Calculated properties

Formula  Case  Functional  Result
the second transition state in the aqueous cleavage of the Si-Cl bond of Si(SiH3)3-Cl (a cluster model of silicon after a halogen's etch) by water  4 further explicit waters, in pure water, associative path; at this point: Si-Cl breaks and H transfer  B3LYP-D4/C-PCM  Si–Cl(leaving group) distance 2.768 Å; magnitude of the unstable-mode frequency 555 cm^-1
saddle point for the gas-phase CoCl2 + SiH2Cl2 → CoHCl + SiHCl3 ligand-exchange reaction  quartet path  ωB97X-D3(BJ)  Si-Cl distance (forming bond) 2.34 Å; Mayer bond order of the forming Si-Cl bond 0.66
transition state of the gas-phase ligand exchange Al(CH3)2Cl + Si(CH3)3(N(CH3)2) → Al(N(CH3)2)(CH3)2 + SiCl(CH3)3  singlet path  ωB97X-D3(BJ)  Si-Cl distance (forming bond) 2.23 Å; Mayer bond order of the forming Si-Cl bond 0.75
reactant-complex minimum on the gas-phase potential energy surface for the oxidative addition Rh(CH2CHCH2)(CO) + SiH2Cl2 → Rh(CH2CHCH2)(SiH2Cl)Cl(CO)  singlet  ωB97X-D3(BJ)  scissile Si–Cl bond distance 2.08 Å; silicon-chlorine bond order from Mayer analysis for the bond that the reaction breaks 1.08; Rh–Si distance (bond formed in the reaction) 2.26 Å; Mayer bond index of the Rh-Si bond that the reaction creates 0.84; Rh–Cl distance (bond formed in the reaction) 3.27 Å; Mayer bond index of the Rh-Cl bond that the reaction creates 0.07
the reactant complex of the gas-phase ligand exchange Al(CH3)2Cl + SiH2I2 → Al(CH3)2I + SiH2ClI  singlet  ωB97X-D3(BJ)  Si–Cl distance (bond formed in the reaction) 3.29 Å; Mayer bond index of the Si-Cl bond that the reaction creates 0.08